DFT results

compound, space group, theory, result
F2 O1 Se1 Y2, R-3m, DFT (PBEsol), elastic constant C13 63.81 GPa; elastic constant C33 195.2 GPa; elastic constant C44 59.68 GPa; Poisson's ratio (Hill average) 0.289; longitudinal speed of sound in a polycrystal 5.843 km/s; transverse speed of sound in a polycrystal 3.185 km/s
S1 Se2 Zn3, Cmc21, DFT (r2SCAN), formation energy -0.88 eV/atom